Calculations on rhombohedral BaGeO3 (barium germanate) (space group R32, No. 155) with PBE+D3 yield a computed smallest direct gap of 1.135 eV.